Compound; Space group; System; Functional; Remark; Minimum manganese–carbon separation within the combined coordination environment of Mn and its starting site [Å]; k_stretch(Mn–C) for the C closest to Mn among those adjacent to it or to its initial site [eV/Å²]; d(Mn–C) for the 2nd–3rd closest C neighboring Mn or its starting site [Å]; k_stretch(Mn–C) for the 2nd–3rd nearest C neighbouring Mn or its starting site [eV/Å²]; Distance r(Mn–Si) to the 3 nearest Si atoms adjacent to Mn or to its site before relaxation [Å]; Mn–Si bond-stretching force constant k (3 closest Si among the neighbours of Mn and of its original site) [eV/Å²]
4H-SiC; P63mc; Mn on C's site, 4H polytype, quasi-cubic (k) C site, charge +2, 3 unpaired electrons, Mn relaxed off the site, like an interstitial beside a vacancy; PBEsol; from a small supercell, whose images affect the defect strongly; 2.04; 7.7; 2.04; 7.2; 2.21; 11.3